Computed values

disordered RuO$_2$ on Ru(0001) with an OH density of 3.8 nm⁻² (ruthenium native-oxide model), tetrakis(dimethylamido)hafnium adsorbed on a full inhibitor layer of acetylacetone (enol) (bound by Hacac + OH* → C5H7O2* + H2O; 2.5 per nm²), 1.57 nm² periodic slab model by r2SCAN+rVV10 (remark: its electronic state is in doubt; one patch of a glass that a learned potential made) => d(Hf_mol···O_inh), shortest 2.10 Å, precursor Hf height above the top non-hydrogen atom of the undisturbed layer -0.4 Å, q$_{Bader}$ of the adsorbed molecule 0.77 e
a-SiO$_2$ with a surface OH coverage of 4.1 per nm², HfCl4 adsorbed on a full inhibitor layer of benzoic acid (bound by PhCOOH + OH* → C7H5O2* + H2O; 3.4 per nm²), less one molecule per cell,, 1.45 nm² periodic slab model by r2SCAN+rVV10 (remark: one patch of a glass that a learned potential made; the slab has a lower form) => d(Hf_mol···O_inh), shortest 2.20 Å, precursor Hf height above the top non-hydrogen atom of the undisturbed layer -1.4 Å, q$_{Bader}$ of the adsorbed molecule -0.10 e